Computed values

Crystal	System	Theory	Remark	Segregation energy relative to a substitutional site in bulk RuAl (negative = favorable segregation) [eV]
magnesium substituted for aluminum at the coincidence interface of RuAl(110) and oxygen-terminated alpha-quartz SiO2(0001)	substituting on the most open Al site, one solute atom per 1.26 nm², matched at 10:6 surface cells, rotated by 0°, SiO2 strained by 1.1% and -1%	DFT-r2SCAN	not checked against measurements; an idealized interface, with no sites tried inside the SiO2; the partner has distorted; may not be fully relaxed; the host has moments that may be an artifact; the interface was relaxed in a higher electronic state	-0.76